DFT results

Ba5AgZn4 in P4/mmm; WC; energy of formation -0.06 eV/atom
wolframite-type indium vanadate in P2/c, No. 13; r²SCAN; lattice constant a 4.745 Å; lattice constant b 5.635 Å; lattice constant c 4.953 Å; density 5.766 g/cm³; mean distance to the nearest neighbour 1.839 Å; β of the conventional cell 92.22 °; vs experiment: InVO4 (phase not stated): density 4.61 g/cm³ (crystalline phase)
UHg2 in P6/mmm, No. 191; LDA (remark: without LO-TO splitting); top optical phonon 124 cm-1
Sr4CaCd in P4/mmm, No. 123; r2SCAN+D3(BJ); density of states within about 0.2 eV of the Fermi level 1.150 states/eV per atom
C10H12N2 in P21/c, No. 14, at 1.5 GPa; HSE06+D3(BJ); calculated band gap 4.88 eV
CsK2MnSe4 in I-42m, No. 121, spins parallel; AM05; largest spin moment on one atom 1.843 μB
W2TiMoSe8 in Pmm2, No. 25; TM; calculated band gap 0.00 eV
VCu2 in Immm, No. 71; GGA-PBEsol; energy of formation 0.11 eV/atom
IrNiSi in P4/nmm; GGA-PBEsol; volume 12.2 Å³/atom
PdSn4 in Ccce, No. 68, +1% biaxial strain in the (001) plane; OFR2 (remark: doubtful); density of states within about 0.2 eV of the Fermi level 0.396 states/eV per atom
KU2Se6 in Immm, No. 71; PBEsol+SOC; density of states within about 0.2 eV of the Fermi level 1.275 states/eV per atom; largest spin moment on one atom 1.391 μB; largest orbital moment on one atom, in size 1.849 μB
FeCo3Pd in P1, Cm order; GGA-PBEsol; density of states within about 0.4 eV of the Fermi level 1.097 states/eV per atom; spin polarisation near the Fermi level -55.22 %; largest spin moment on one atom 2.618 μB